Simulation summary

theta-alumina, N replacing O (NO), charge 0, spin 1/2, on the O site with 3 Al at a mean 1.79 Å, about Cs symmetry
functional: r2SCAN on HSE06 geometries
net unpaired spin on all aluminum atoms combined: 0.00 electrons
net unpaired spin on all nitrogen atoms combined: 0.84 electrons
net unpaired spin on all oxygen atoms combined: 0.16 electrons

wurtzite AlN (P63mc), P on Al's site, charge +1, spin 1/2, about Cs symmetry
functional: PBEsol on HSE06 geometries
remark: this charge is never the stable one
net unpaired spin on all aluminum atoms combined: 0.25 electrons
net unpaired spin on all nitrogen atoms combined: 0.42 electrons
net unpaired spin on all phosphorus atoms combined: 0.33 electrons